Calculated properties

Compound, Symmetry, System, experimental value, Theory, Remark, Result
SnGeSi2O8, Cmm2, -, -, RS-DDH, -, computed Eg^dir 5.513 eV
ilmenite-type calcium metastannate, -, "under uniaxial strain of -3% in the [11-20] direction, other dimensions fixed", -, PBEsol, -, strain energy 9.219 meV/atom; axial stress under uniaxial loading (tensile positive) -7.460 GPa
Ag2Cd2I3Cl3, Cm, -, -, PBEsol, -, bulk modulus B0 22 GPa
α-GeTe, R3m, +0.5% uniaxial strain along [1-100], "unstrained GeTe (rhombohedral, R3m): highest zone-centre phonon 122 cm⁻¹ (A1 mode, Raman)", LDA, without LO-TO splitting, ω_max(Γ) 134 cm^-1